| formula | symmetry | theory | lattice anharmonicity σ at 300 K calculated by SCPH with an r2SCAN+rVV10-corrected machine-learning force field |
|---|---|---|---|
| Ag2Mg5Cd3I18 | C2 | self-consistent phonons (a learned potential corrected by r²SCAN+rVV10, on DFT's structure as the potential relaxed it when warm) | 0.37 |